- YAlB2O6 (C2/c): DFT-PBE E_form -2.9 eV atom⁻¹
- VCrTeBr3 (Pmc21): r²SCAN+U+rVV10 E_form -0.8 eV atom⁻¹
- Er2CsCl7 (C2): vdW-DF3-opt2 E_form -2.4 eV atom⁻¹
- Mn2VHf (Fm-3m): DFT-PBEsol E_form -0.1 eV atom⁻¹
- AlBeNi2 (Fm-3m): DFT-r2SCAN E_form -0.5 eV atom⁻¹
- Nb3Ni3Si2B (P-62m): DFT-PBE E_form -0.5 eV atom⁻¹
- Al2Be3Si5C8 (R3m): DFT-r2SCAN E_form -0.2 eV atom⁻¹
- Ti5Ca2O12 (P-1): DFT-r2SCAN E_form -3.3 eV atom⁻¹
- LiBeAs (P63mc): DFT-r2SCAN E_form -0.6 eV atom⁻¹
- NaMnFeO4 (Cmc21): r²SCAN+U E_form -1.8 eV atom⁻¹
- Mn2NaO3 (Immm): DFT-r2SCAN E_form -2.0 eV atom⁻¹
- AlFeMn6Si2 (P21): DFT-r2SCAN E_form -0.2 eV atom⁻¹
- Rb2SiH6 (Fm-3m): r²SCAN+rVV10 E_form -0.3 eV atom⁻¹
- BiCaO2Cl (I4mm): DFT-r2SCAN E_form -2.2 eV atom⁻¹
- MgSrSiS4 (I-4): HSEsol E_form -1.5 eV atom⁻¹
- CaNaSbO4 (P2/m): DFT-r2SCAN E_form -2.2 eV atom⁻¹